iron–palladium neutral-atom pair in isolation, pair energy minus the sum of the isolated-atom energies, lowest state found; scalar-relativistic LDA (remark: not checked against measurements); interaction energy at a separation of 0.7 Å 548.1 eV; interaction energy at a separation of 0.8 Å 312.6 eV; interaction energy at a separation of 0.9 Å 185.4 eV; interaction energy at a separation of 1 Å 112.1 eV; interaction energy at a separation of 1.1 Å 68.27 eV; interaction energy at a separation of 1.2 Å 41.31 eV
elementary step Ta(NH)F* → TaNF* + H* on the N-terminated (10-11) surface of ε-phase TaN; RPBE//rev-vdW-DF2; activation energy (E_a) relative to the adsorbed reactant state 0.88 eV
TiN(111) with a full layer of O in place of the next N layer, with adsorbed CF3COOH, non-dissociative adsorption, θ = 1.08 nm⁻²; vdW-DF2 (remark: not checked against measurements; an idealized termination; at best metastable, as a reacted form is lower in r2SCAN+rVV10); ΔE_ads (negative means binding) -0.39 eV
bare Cu(111), reaction aniline → NHPh* + H* (dissociative adsorption), 0.88 nm² cell; transition-state theory on RPBE//r2SCAN+rVV10 (remark: r2SCAN+rVV10 missed its lab check on barriers); log10 of the rate in s⁻¹ per unoccupied site for gas-phase reactant at 1 Torr crossing the barrier at 100 °C -28.5; log10 of the rate in s⁻¹ per unoccupied site for gas-phase reactant at 1 Torr crossing the barrier at 200 °C -22.4; log10 of the rate in s⁻¹ per unoccupied site for gas-phase reactant at 1 Torr crossing the barrier at 300 °C -18.4; log10 of the rate in s⁻¹ per unoccupied site for gas-phase reactant at 1 Torr crossing the barrier at 400 °C -15.6
free-standing ZrO2(111) (cubic P-43m parent phase, thickness of 3 cation layers), no adsorbates, symmetry imposed; r2SCAN+rVV10 (remark: this method missed its lab check; keeps its phase only while its symmetry is held); interlayer relaxation between cation layers 1 and 2 relative to the bulk (numbered from the surface with the higher vacuum level) -1.6 %; interlayer relaxation between cation layers 2 and 3 relative to the bulk (numbered from the surface with the higher vacuum level) -1.5 %
gaseous SiCl2(SH), name: dichloro(sulfanyl)silicon; ωB97M-V without VV10//ωB97X-D3(BJ); dipole moment 1.34 D
isolated slab with 6 metal-atom layers built from bulk P42/nmc Hf0.5Zr0.5O2 in the (101) orientation, indexed on a 3.6 × 3.6 × 5.2 Å cell, Hf and Zr in alternate planes, bare, doped with 2 Y for Hf and 1 O vacancy per 45 Å² cell, dopants in the outermost cation layer; LDA on r2SCAN+rVV10 geometries (remark: not checked against measurements; the doped film is only metastable); E_sol (from bixbyite Y2O3, releasing m-HfO2) -0.821 eV per Y; ΔE_vac(doped) − ΔE_vac(undoped) with ΔE_vac taken as dopant-side face minus far face -0.16 eV
gas-phase dissociative electron attachment e⁻ + SnMe2Br2 → SnMe2Br + Br⁻; PBE0-D3(BJ)//ωB97X-D3(BJ) (remark: not checked against measurements); thermochemical onset at 0 K 0.20 eV